DFT results

compound & case & method & remark & result \\
\hline
dissociation of adsorbed CH3CH(CH3)OH into adsorbed CH3CH(CH2)OH and H on CH2CHCHCH2-precovered Ru(0001) (2.0 CH2CHCHCH2 per nm²) & 1.02 nm² cell & harmonic transition-state theory on optB88-vdW//rev-vdW-DF2 & the same calculation in rev-vdW-DF2 missed its lab check on clean surfaces' barriers; any barrier to entering the layer is left out; may be too fast, as any rise to the separated fragments isn't counted & log10 of the reaction probability per collision from the gas (300 °C, if the layer doesn't block it) -4.0 \\
reaction Ni(EtCp)2* → Ni(EtCp)* + (EtCp)* on Ni/Si-terminated NiSi(111) precovered with 2.6 H per nm² & 1.54 nm² cell & harmonic transition-state theory on RPBE//rev-vdW-DF2 & any barrier to entering the layer is left out; DFT didn't follow the whole path; may be too fast, as any rise to the separated fragments isn't counted & log10 of the reaction probability per collision from the gas (300 °C, if the layer doesn't block it) -20.6 \\
surface reaction Mo((CH3)3CN)2(N(CH3)2)2* -> Mo(CH3C(CH2)(CH3)N)((CH3)3CN)(N(CH3)2)2* + H* on NH/Mo(321) at 9.0 NH per nm² & 1.67 nm² cell & harmonic transition-state theory on RPBE//rev-vdW-DF2 & the barrier may be far too high, as the path may not begin at the reactant's lowest pose; the search may have missed a lower arrangement of the layer; any barrier to entering the layer is left out; may be too fast, as any rise to the separated fragments isn't counted & log10 of the reaction probability per collision from the gas (300 °C, if the layer doesn't block it) -27.7 \\
dissociation of adsorbed N2H4 into adsorbed NH2NH and H on CH2CHCH2-precovered Ir(111) (2.9 CH2CHCH2 per nm²) & 1.03 nm² cell & harmonic transition-state theory on RPBE//rev-vdW-DF2 & any barrier to entering the layer is left out & log10 of the reaction probability per collision from the gas (300 °C, if the layer doesn't block it) -12.1 \\
the reaction TiCpCl3* → TiCpCl2* + Cl* on Si-terminated C54-TiSi2(111) precovered with 5.1 I per nm² & 1.36 nm² cell & harmonic transition-state theory on RPBE//rev-vdW-DF2 & any barrier to entering the layer is left out; may be too fast, as any rise to the separated fragments isn't counted & log10 of the reaction probability per collision from the gas (300 °C, if the layer doesn't block it) -16.6 \\
reaction SiH2I2* → SiH2I* + I* on Co/Si-terminated CoSi(100) precovered with 5.1 I per nm² & 1.17 nm² cell & harmonic transition-state theory on r2SCAN+rVV10//rev-vdW-DF2 & the same calculation in rev-vdW-DF2 missed its lab check on clean surfaces' barriers; the layer rearranges into a higher form than its reference, and a lower one may exist; the search may have missed a lower arrangement of the layer; any barrier to entering the layer is left out; only an estimate, as no saddle converged; the slab's lower magnetic state isn't used & log10 of the reaction probability per collision from the gas (300 °C, if the layer doesn't block it) -13.0 \\
reaction Rh(MeCp)(chd)* → Rh(cyclo[C(CH2)CHCHCHCH])(chd)* + H* on Rh(211) precovered with 1.7 (MeCp) per nm² & 1.78 nm² cell, chd: 1,3-cyclohexadiene & harmonic transition-state theory on r2SCAN+rVV10//rev-vdW-DF2 & the same calculation in rev-vdW-DF2 missed its lab check on clean surfaces' barriers; the layer has a lower arrangement that the search missed; the slab's lower magnetic state isn't used; may be too fast, as any rise to the separated fragments isn't counted & log10 of the reaction probability per collision from the gas (300 °C, if the layer doesn't block it) 0.0 \\
SiH3CH3* dissociation to CH3* and SiH3* on the Si-terminated CoSi2(111) surface at a precoverage of 5.4 Co nm⁻² & 1.12 nm² cell & harmonic transition-state theory on r2SCAN+rVV10//rev-vdW-DF2 & the same calculation in rev-vdW-DF2 missed its lab check on clean surfaces' barriers; may include the slab's own magnetism; only an estimate, as no saddle converged & log10 of the reaction probability per collision from the gas (300 °C) 0.0 \\
SiH2Cl2* dissociation into SiH2Cl* and Cl* on Si-terminated TaSi2(10-12) with 6.5 preadsorbed I atoms per nm² & 1.53 nm² cell & harmonic transition-state theory on RPBE//rev-vdW-DF2 & the layer rearranges into a higher form than its reference, and a lower one may exist; the search may have missed a lower arrangement of the layer & log10 of the reaction probability per collision from the gas (300 °C, if the layer doesn't block it) -32.6 \\
reaction Al(CH3CH(CH2)CH3)3* → Al(CH3CH(CH2)CH3)2* + CH3CH(CH2)CH3* on Al/Ni-terminated NiAl(110) precovered with 1.8 acac per nm² & 1.64 nm² cell, acac: acetylacetonate & harmonic transition-state theory on RPBE//rev-vdW-DF2 & may be too fast, as any rise to the separated fragments isn't counted & log10 of the reaction probability per collision from the gas (300 °C, if the layer doesn't block it) -25.5 \\